compound, symmetry, method, enthalpy of formation [eV/atom]
PbNiPuO₆, P3̄1c, r2SCAN+U, -1.70
Ba₂AgAu₃In₄, P4̄m2, r²SCAN, -0.58
Ba₂PdPtSn₄, Amm2, r²SCAN, -0.78
NaBaInS₃, Cmcm, r2SCAN+rVV10, -1.49
NaTlBe2F6, C2/c, r²SCAN, -3.10
ZrTi₅C₃, C2/m, r²SCAN, -0.68
FrAgThS₃, Cmcm, r2SCAN+rVV10, -1.64
VFeRh2, P4/mmm, r²SCAN, -0.35
Ca₂NiPt₃Al₄, P4̄m2, r²SCAN, -0.95
HfNiPd₆, P4/mmm, r²SCAN, -0.44
La₇PBr₁₂, R3̄, r2SCAN+rVV10, -2.07
Sr9H14O2, P-3, r²SCAN, -0.99
LiY₂OsO₆, P2₁/c, r²SCAN, -2.73
Hf₄Fe₃Al₁₆, P4/mmm, r²SCAN, -0.31
La₃CoAg, Pnma, r²SCAN, -0.14
LaNi2Sn2, P21/m, r²SCAN, -0.58
VMo5Ge2, P-4m2, r²SCAN, -0.23
SrFe₂Ge₂, C2/m, r²SCAN, -0.26
Hf₂TiPd₃, Cmmm, r²SCAN, -0.58
HfCoRuIn, F4̄3m, r²SCAN, -0.37
C₂₁H₁₆Cl₂O, P1̄, r2SCAN+rVV10, -0.06
Cs₂PoBr₄Cl₂, I4/mmm, r2SCAN+rVV10, -1.45
Li₂TiV₃O₈, R3̄m, r2SCAN+U, -2.66
Fr₂PdBr₆, Fm3̄m, r2SCAN+rVV10, -1.16
Rb3InBi2, Ibam, r2SCAN+rVV10, -0.48
Sc2BiAs, R-3m, r²SCAN, -1.19
FrIO₃, R3m, r²SCAN, -0.98
Sc₂PtSn, P4/mmm, r²SCAN, -0.93
InNb4Te8, Imm2, r2SCAN+rVV10, -0.53
RbPuSnS₃, P2₁/m, r2SCAN+rVV10, -1.43
Mg₇InBi₆, R3, r2SCAN+rVV10, -0.16
RbNiCr₂O₈, P3̄, r2SCAN+U, -1.60